LiTbO2 [R-3m] | DFT (r2SCAN) (remark: 4f moments left out) | net moment 0.00 μB/atom
BaGa₂H [P3m1] | DFT (r2SCAN) | net moment 0.00 μB/atom
Sc₅NiSi₄ [Cmcm] | DFT (PBE) | net moment 0.00 μB/atom
Cs₂Ta₃I₅Br₄ [C2/m] | rev-vdW-DF2 | net moment 0.00 μB/atom
TlRhF₄ [C2/c] | DFT (r2SCAN) | net moment 0.00 μB/atom
NbPtIn [F4̄3m] | DFT (r2SCAN) | net moment 0.00 μB/atom
BaCaBe₄P₄ [Cmmm] | DFT (r2SCAN) | net moment 0.00 μB/atom
CuAuTe₄ [P2/c] | DFT (r2SCAN) | net moment 0.00 μB/atom
GdOI₂ [C2/m] | r2SCAN+rVV10 | net moment 0.00 μB/atom
CsGaBr3 [R-3m] | rev-vdW-DF2 | net moment 0.00 μB/atom
MnFeSn₄ [P4/nbm] | DFT (r2SCAN) | net moment 0.00 μB/atom
ScGa [P4/mmm] | DFT (r2SCAN) | net moment 0.00 μB/atom